hafnium diboride (P6/mmm), interstitial molybdenum diffusion | RPBE on r2SCAN geometries (remark: not checked against measurements; may not be converged with the cell's size; a lower path may be missing) | formation energy of the highest transition state for Mo migration, referenced to bulk Mo 14.62 eV
tungsten silicide (I4/mmm), interstitial cadmium diffusion | PBEsol on r2SCAN geometries (remark: not checked against measurements; may not be converged with the cell's size; a lower, disordered structure isn't counted) | formation energy of the highest transition state for Cd migration, referenced to bulk Cd 9.16 eV
titanium (P6₃/mmc), interstitial beryllium diffusion | DFT-r2SCAN (remark: not checked against measurements) | formation energy of the highest transition state for Be migration, referenced to bulk Be 2.17 eV